{"compound": "monoclinic CoNaCsBr4", "space_group": "P2_1/m, monoclinic", "method": "r2SCAN+U+rVV10", "5p orbital population per Cs atom (occupied states)": 6.0, "VBM-referenced center of mass of the occupied Cs 5p partial DOS [eV]": -6.81, "3d orbital population per Co atom (occupied states)": 7.3, "VBM-referenced center of mass of the occupied Co 3d partial DOS [eV]": -3.02, "4p orbital population per Br atom (occupied states)": 5.6, "VBM-referenced center of mass of the occupied Br 4p partial DOS [eV]": -1.34}
{"compound": "rhombohedral LaGaO3", "space_group": "R-3c", "method": "r²SCAN", "4p orbital population per Ga atom (occupied states)": 0.7, "VBM-referenced center of mass of the occupied Ga 4p partial DOS [eV]": -3.48, "2p orbital population per O atom (occupied states)": 4.9, "VBM-referenced center of mass of the occupied O 2p partial DOS [eV]": -1.80}
{"compound": "cubic InPd6O8", "space_group": "Fm-3m, cubic", "method": "r²SCAN", "2p orbital population per O atom (occupied states)": 4.9, "centroid of the occupied O 2p PDOS (EF = 0) [eV]": -4.20}
{"compound": "triclinic GaPSeS3", "space_group": "P1, triclinic", "method": "r²SCAN", "3p orbital population per S atom (occupied states)": 4.5, "VBM-referenced center of mass of the occupied S 3p partial DOS [eV]": -2.59}
{"compound": "Ag2PbMnBr8", "space_group": "P2/m", "method": "r2SCAN+U+rVV10", "4d orbital population per Ag atom (occupied states)": 9.7, "centroid of the occupied Ag 4d PDOS (EF = 0) [eV]": -3.10, "6s orbital population per Pb atom (occupied states)": 1.9, "centroid of the occupied Pb 6s PDOS (EF = 0) [eV]": -6.82, "6p orbital population per Pb atom (occupied states)": 1.5, "3d orbital population per Mn atom (occupied states)": 5.2}
{"compound": "triclinic C11H13N5O6", "space_group": "P-1, triclinic", "method": "r2SCAN+rVV10", "2p orbital population per C atom (occupied states)": 2.7, "VBM-referenced center of mass of the occupied C 2p partial DOS [eV]": -5.40, "1s orbital population per H atom (occupied states)": 0.6, "VBM-referenced center of mass of the occupied H 1s partial DOS [eV]": -6.50, "2p orbital population per O atom (occupied states)": 4.5, "VBM-referenced center of mass of the occupied O 2p partial DOS [eV]": -3.32}
{"compound": "rhombohedral MgSc2O", "space_group": "R3m, rhombohedral", "method": "r²SCAN", "3d orbital population per Sc atom (occupied states)": 1.9, "centroid of the occupied Sc 3d PDOS (EF = 0) [eV]": -1.73, "2p orbital population per O atom (occupied states)": 4.9, "centroid of the occupied O 2p PDOS (EF = 0) [eV]": -6.76}
{"compound": "trigonal V2MnTl3F9", "space_group": "P-3m1, trigonal", "method": "r2SCAN+U", "6s orbital population per Tl atom (occupied states)": 1.9, "VBM-referenced center of mass of the occupied Tl 6s partial DOS [eV]": -4.98, "6p orbital population per Tl atom (occupied states)": 0.5, "VBM-referenced center of mass of the occupied Tl 6p partial DOS [eV]": -6.30, "3d orbital population per Mn atom (occupied states)": 5.1, "VBM-referenced center of mass of the occupied Mn 3d partial DOS [eV]": -3.66}
{"compound": "hexagonal In3AgPtPdY3", "space_group": "P-6, hexagonal", "method": "r²SCAN", "4d orbital population per Y atom (occupied states)": 2.0, "centroid of the occupied Y 4d PDOS (EF = 0) [eV]": -2.35, "4d orbital population per Pd atom (occupied states)": 9.3, "centroid of the occupied Pd 4d PDOS (EF = 0) [eV]": -3.19, "5d orbital population per Pt atom (occupied states)": 9.0, "centroid of the occupied Pt 5d PDOS (EF = 0) [eV]": -3.43}
{"compound": "orthorhombic Ga7Fe5Sc", "space_group": "Imm2, orthorhombic", "method": "r²SCAN", "4p orbital population per Ga atom (occupied states)": 2.3, "centroid of the occupied Ga 4p PDOS (EF = 0) [eV]": -3.97}
{"compound": "LaTeF", "space_group": "P-6m2", "method": "r²SCAN", "5p orbital population per Te atom (occupied states)": 4.5, "VBM-referenced center of mass of the occupied Te 5p partial DOS [eV]": -1.62, "2p orbital population per F atom (occupied states)": 5.5, "VBM-referenced center of mass of the occupied F 2p partial DOS [eV]": -5.82}
{"compound": "ZnCrSiO5", "space_group": "P-1", "method": "r2SCAN+U", "2p orbital population per O atom (occupied states)": 5.1, "VBM-referenced center of mass of the occupied O 2p partial DOS [eV]": -3.34}
{"compound": "hexagonal Ag2MgLa", "space_group": "P6_3/mmc, hexagonal", "method": "r²SCAN", "5d orbital population per La atom (occupied states)": 2.6, "centroid of the occupied La 5d PDOS (EF = 0) [eV]": -1.83, "4f orbital population per La atom (occupied states)": 0.1, "centroid of the occupied La 4f PDOS (EF = 0) [eV]": -1.96, "4d orbital population per Ag atom (occupied states)": 9.8, "centroid of the occupied Ag 4d PDOS (EF = 0) [eV]": -5.17}
{"compound": "monoclinic AgTlRb2Br6", "space_group": "P2_1/c, monoclinic", "method": "r2SCAN+rVV10", "4p orbital population per Rb atom (occupied states)": 6.0, "VBM-referenced center of mass of the occupied Rb 4p partial DOS [eV]": -9.76, "6s orbital population per Tl atom (occupied states)": 1.2, "VBM-referenced center of mass of the occupied Tl 6s partial DOS [eV]": -6.01, "6p orbital population per Tl atom (occupied states)": 1.4, "4d orbital population per Ag atom (occupied states)": 9.8}
{"compound": "Cs3Ba2CeO6", "space_group": "C2/m", "method": "r²SCAN", "4f orbital population per Ce atom (occupied states)": 0.9, "centroid of the occupied Ce 4f PDOS (EF = 0) [eV]": -0.54, "2p orbital population per O atom (occupied states)": 5.1, "centroid of the occupied O 2p PDOS (EF = 0) [eV]": -0.90}
{"compound": "tetragonal Rh4BaSi4", "space_group": "I4/m, tetragonal", "method": "r²SCAN", "5p orbital population per Ba atom (occupied states)": 6.0, "centroid of the occupied Ba 5p PDOS (EF = 0) [eV]": -13.56, "4d orbital population per Rh atom (occupied states)": 8.4, "centroid of the occupied Rh 4d PDOS (EF = 0) [eV]": -3.18, "3p orbital population per Si atom (occupied states)": 2.8, "centroid of the occupied Si 3p PDOS (EF = 0) [eV]": -3.99}
{"compound": "trigonal NpTl2Cs3Cl9", "space_group": "P-3m1, trigonal", "method": "r2SCAN+U", "5f orbital population per Np atom (occupied states)": 3.8, "VBM-referenced center of mass of the occupied Np 5f partial DOS [eV]": -2.06, "3p orbital population per Cl atom (occupied states)": 5.5, "VBM-referenced center of mass of the occupied Cl 3p partial DOS [eV]": -2.67}
{"compound": "BaYPdSe3", "space_group": "P21/m", "method": "r2SCAN+rVV10", "5p orbital population per Ba atom (occupied states)": 6.0, "centroid of the occupied Ba 5p PDOS (EF = 0) [eV]": -13.13, "4d orbital population per Y atom (occupied states)": 1.8, "4d orbital population per Pd atom (occupied states)": 9.2, "centroid of the occupied Pd 4d PDOS (EF = 0) [eV]": -2.56, "4p orbital population per Se atom (occupied states)": 4.9}
{"compound": "Na2Ga2O2SeS", "space_group": "Pm", "method": "r²SCAN", "4p orbital population per Se atom (occupied states)": 4.7, "VBM-referenced center of mass of the occupied Se 4p partial DOS [eV]": -1.29, "3p orbital population per S atom (occupied states)": 4.8, "VBM-referenced center of mass of the occupied S 3p partial DOS [eV]": -1.51}
{"compound": "cubic ZnRhZrSc", "space_group": "F-43m, cubic", "method": "r²SCAN", "3d orbital population per Sc atom (occupied states)": 1.9, "centroid of the occupied Sc 3d PDOS (EF = 0) [eV]": -2.24, "4d orbital population per Zr atom (occupied states)": 3.3, "centroid of the occupied Zr 4d PDOS (EF = 0) [eV]": -2.21, "4d orbital population per Rh atom (occupied states)": 8.3, "centroid of the occupied Rh 4d PDOS (EF = 0) [eV]": -2.96}
{"compound": "Ta3NbGa2B2", "space_group": "P3m1", "method": "r²SCAN", "5d orbital population per Ta atom (occupied states)": 3.9, "centroid of the occupied Ta 5d PDOS (EF = 0) [eV]": -2.81, "4d orbital population per Nb atom (occupied states)": 4.1, "centroid of the occupied Nb 4d PDOS (EF = 0) [eV]": -2.61, "4s orbital population per Ga atom (occupied states)": 1.2, "centroid of the occupied Ga 4s PDOS (EF = 0) [eV]": -6.24}
{"compound": "C6H4BO2Cl", "space_group": "C2/c", "method": "r2SCAN+rVV10", "2p orbital population per C atom (occupied states)": 2.8, "VBM-referenced center of mass of the occupied C 2p partial DOS [eV]": -4.94, "1s orbital population per H atom (occupied states)": 0.7, "VBM-referenced center of mass of the occupied H 1s partial DOS [eV]": -5.91, "2p orbital population per B atom (occupied states)": 1.2, "VBM-referenced center of mass of the occupied B 2p partial DOS [eV]": -6.17}
{"compound": "trigonal NpCuNaCl6", "space_group": "P-31c, trigonal", "method": "r2SCAN+U+rVV10", "3d orbital population per Cu atom (occupied states)": 9.9, "VBM-referenced center of mass of the occupied Cu 3d partial DOS [eV]": -1.01, "6d orbital population per Np atom (occupied states)": 2.1, "5f orbital population per Np atom (occupied states)": 3.9, "VBM-referenced center of mass of the occupied Np 5f partial DOS [eV]": -1.33, "3p orbital population per Cl atom (occupied states)": 5.4}
{"compound": "tetragonal Ga2IrZr2", "space_group": "P4/mbm, tetragonal", "method": "r²SCAN", "4d orbital population per Zr atom (occupied states)": 3.0, "centroid of the occupied Zr 4d PDOS (EF = 0) [eV]": -2.17, "5d orbital population per Ir atom (occupied states)": 8.0, "centroid of the occupied Ir 5d PDOS (EF = 0) [eV]": -2.67, "4s orbital population per Ga atom (occupied states)": 1.1, "centroid of the occupied Ga 4s PDOS (EF = 0) [eV]": -7.17}
{"compound": "tetragonal BiRh2La5", "space_group": "I4/mcm, tetragonal", "method": "r²SCAN", "6s orbital population per Bi atom (occupied states)": 1.6, "centroid of the occupied Bi 6s PDOS (EF = 0) [eV]": -11.04, "6p orbital population per Bi atom (occupied states)": 3.6, "centroid of the occupied Bi 6p PDOS (EF = 0) [eV]": -2.64}
{"compound": "monoclinic Sn4GaSe6", "space_group": "Cc, monoclinic", "method": "r2SCAN+rVV10", "4p orbital population per Se atom (occupied states)": 4.5, "centroid of the occupied Se 4p PDOS (EF = 0) [eV]": -3.23}
{"compound": "rhombohedral PuK3Rb3Br8", "space_group": "R-3m, rhombohedral", "method": "r2SCAN+U", "5f orbital population per Pu atom (occupied states)": 6.0, "VBM-referenced center of mass of the occupied Pu 5f partial DOS [eV]": -0.34, "4p orbital population per Br atom (occupied states)": 5.7, "VBM-referenced center of mass of the occupied Br 4p partial DOS [eV]": -4.94}
{"compound": "monoclinic CoCu2Se4", "space_group": "C2/m, monoclinic", "method": "r²SCAN", "3d orbital population per Cu atom (occupied states)": 9.6, "centroid of the occupied Cu 3d PDOS (EF = 0) [eV]": -2.98, "3d orbital population per Co atom (occupied states)": 7.8, "centroid of the occupied Co 3d PDOS (EF = 0) [eV]": -1.96, "4p orbital population per Se atom (occupied states)": 4.5, "centroid of the occupied Se 4p PDOS (EF = 0) [eV]": -3.91}
{"compound": "monoclinic MnBe2F6", "space_group": "C2/c, monoclinic", "method": "r2SCAN+U", "3d orbital population per Mn atom (occupied states)": 5.1, "VBM-referenced center of mass of the occupied Mn 3d partial DOS [eV]": -1.60, "2p orbital population per F atom (occupied states)": 5.6, "VBM-referenced center of mass of the occupied F 2p partial DOS [eV]": -4.45}
{"compound": "rhombohedral ReCuBa2O6", "space_group": "R-3m, rhombohedral", "method": "r²SCAN", "5p orbital population per Ba atom (occupied states)": 5.9, "VBM-referenced center of mass of the occupied Ba 5p partial DOS [eV]": -12.42, "3d orbital population per Cu atom (occupied states)": 9.6, "VBM-referenced center of mass of the occupied Cu 3d partial DOS [eV]": -1.21, "5d orbital population per Re atom (occupied states)": 3.9, "VBM-referenced center of mass of the occupied Re 5d partial DOS [eV]": -6.37}
{"compound": "rhombohedral Np3CrRb4S8", "space_group": "R-3m, rhombohedral", "method": "r2SCAN+rVV10", "4p orbital population per Rb atom (occupied states)": 6.0, "centroid of the occupied Rb 4p PDOS (EF = 0) [eV]": -12.14, "3d orbital population per Cr atom (occupied states)": 4.6, "centroid of the occupied Cr 3d PDOS (EF = 0) [eV]": -2.92, "6d orbital population per Np atom (occupied states)": 2.0, "5f orbital population per Np atom (occupied states)": 4.1}
{"compound": "tetragonal Fe2SrBaO6", "space_group": "P4/mmm, tetragonal", "method": "r2SCAN+U", "5p orbital population per Ba atom (occupied states)": 5.9, "centroid of the occupied Ba 5p PDOS (EF = 0) [eV]": -10.10, "3d orbital population per Fe atom (occupied states)": 5.6, "centroid of the occupied Fe 3d PDOS (EF = 0) [eV]": -5.96, "2p orbital population per O atom (occupied states)": 5.1, "centroid of the occupied O 2p PDOS (EF = 0) [eV]": -2.36}